[PET-MAD-S 1.6 (machine-learned potential)] NbWMo2(010) (space group Cmm2, #35), t_film = 6.8 Å: surface energy = 2.92 J/m2
[SevenNet-0 (machine-learned potential)] Cu3In2AlO6 (space group C2/m, #12): bulk modulus = 135 GPa
[PBE] LiOsO3 (space group R-3c), (11-20) surface, 10.2 Å film: density of states within about 0.2 eV of the Fermi level = 0.446 states/eV per atom
[PBEsol] Cu (space group Fm-3m), (110) surface, 7.6 Å film (remark: doubtful): density of states within about 0.2 eV of the Fermi level = 0.404 states/eV per atom
[r²SCAN] MgCdHgO3 (space group Cm, #8) (remark: doubtful: the gap is so narrow that the bands may be inverted): electron effective mass = 0.11 m_e
[PW91] CoAuSi2 (space group Pmn21), (010) surface, 11.0 Å film: surface energy = 1.23 J/m2
[PBEsol] zinc telluride(10-10) (space group P6_3mc, #186), t_film = 5.0 Å: electron affinity = 4.04 eV [measured: ZnTe (zincblende, F-43m): electron affinity = 3.53 eV]
[LDA] Zn2GeS4 (space group I-42m), (101) surface, 9.3 Å film: mean distance to the nearest neighbour = 2.210 Å, distance between the film's outermost nuclei = 8.290 Å, shortest distance between two atoms = 2.159 Å
[r²SCAN+D3(BJ)] In4TeSSe2 (space group Cm, #8) (remark: doubtful: it includes the strain energy of another functional's geometry): energy of mixing from In2TeSe and In2SSe in the Cm structure = 10.93 meV/atom
[SevenNet-l3i5 (machine-learned potential)] Tl3AsSe2S (space group Cm, #8): volume = 31.2 Å³/atom
[PBE] iron(II) bromide, Cu_Fe center in a sheet, doped with 25% copper: density of states within about 0.4 eV of the Fermi level = 0.898 states/eV per atom, spin polarisation near the Fermi level = -81.81 %, net spin moment of the cell = 13 μB, largest spin moment on one atom = 3.581 μB
[LDA] ScS, (001) film, about 8 Å thick, with Sn for the outermost Sc: theoretical band gap = 0.00 eV
[PBE+D3(BJ)] WMoSe4 (space group Cm), sheet, 1 layer: ionization potential = 5.18 eV
[PET-OMat-S (machine-learned potential)] MgCdTeSe (space group I212121): transverse speed of sound in a polycrystal = 1.776 km/s, elastic Debye temperature = 187.4 K
[HSE03] thenardite (sodium sulfate): theoretical band gap = 6.74 eV
[LDA] niobium arsenide(110) (space group I4_1md, #109), t_film = 6.1 Å: mean distance to the nearest neighbour = 2.534 Å, distance between the film's outermost nuclei = 4.970 Å, shortest distance between two atoms = 2.433 Å
[LDA] AgCu2Sn (space group Cmcm, #63) (remark: doubtful: it includes the strain energy of another functional's geometry): formation energy = 0.07 eV/atom
[MACE-MPA-0 (machine-learned potential)] PtCu5(010) (space group Cmmm, #65), t_film = 10.8 Å: surface energy = 1.46 J/m2
[PBEsol] ordered In1.5Ga0.5O3 (space group R3, #146), neutral In_Ga center, 40-atom supercell, referenced to the pure elements: formation energy = 0.82 eV
[LDA] In4Al3GaN8 (space group Pm, #6): electron effective mass = 0.17 m_e
[PBEsol] lithium aluminate(001) (space group P4_12_12, #92), t_film = 4.7 Å: mean distance to the nearest neighbour = 1.732 Å, distance between the film's outermost nuclei = 3.344 Å, shortest distance between two atoms = 1.669 Å
[SevenNet-l3i5 (machine-learned potential)] ordered Ge1.5Si1.5C (space group P3m1, #156), Sn_Ge center (next to 1 Ge and 3 Si), site fraction 1/12 (remark: doubtful: it relaxed to a cell whose proportions differ from the given one's by over 8%): substitution energy = 0.69 eV
[PBEsol] LaLuTaNbO8 (space group P2, #3): hole mass (harmonic mean over directions) = 1.906 m_e, highest zone-centre vibration of the computed cell = 792.2 cm⁻¹, energy of mixing from Lu2TaNbO8 and La2TaNbO8 in the P2 structure = 17.42 meV/atom
[r²SCAN] Ca2P (space group R-3m), (10-11) surface, 7.1 Å film (remark: doubtful: it includes the strain energy of another functional's geometry): surface energy = 0.59 J/m2